* MnRuIrSn (space group F-43m): r²SCAN nearest-neighbour bond length d(Mn–Ir) 2.71 Å, nearest-neighbour bond length d(Mn–Ru) 2.71 Å, nearest-neighbour bond length d(Ru–Sn) 2.71 Å
* LuGa3 (space group Pm-3m): r²SCAN reflectance at 450 nm 73 %, reflectance at 550 nm 70 %, reflectance at 633 nm 69 %, reflectance at 650 nm 69 %
* C<sub>4</sub>H<sub>2</sub>N<sub>5</sub>NaO (space group P2<sub>1</sub>/c): r2SCAN+rVV10 electron effective mass along the a axis 3.6 m_0, m<sub>e</sub>* (⊥ ab) 32 m_0
* manganese metatitanate (MnTiO<sub>3</sub>) (space group C2/m): r2SCAN+U shifted to the HSE06 gap refractive index n for 589 nm light polarised at 29° to the c axis 2.18, RI at 589 nm (vibration direction 12° from b) 2.18, refractive index at 589 nm for light polarized at 19° to a 2.24
* BYF (BaY<sub>2</sub>F<sub>8</sub>) (space group C2/m): r²SCAN shear modulus 37.7 GPa, Young's modulus 99.2 GPa, Poisson's ratio ν 0.32, density ρ 5.04 g/cm³, K 88.0 GPa, universal anisotropy index A^U 1.5; vs experiment: density = 4.97 g/cm³ (monoclinic, single crystal)
* VPN3 (space group Amm2): r²SCAN worst-axis ρ<sub>0λ</sub> 404 ×10⁻¹⁶ Ω m², spin polarization P of the electric current 29 %
* Cd2(PO4)(OH) (space group P-1): r²SCAN average volume per atom 13.2 Å3/atom
* Ba<sub>5</sub>SnI<sub>4</sub> (space group I4/m): r2SCAN+rVV10 lightness in the CIE L*a*b* color space 54, a* value 3, CIELAB b* (+ yellow, − blue) 4, chroma (C*<sub>ab</sub>) 5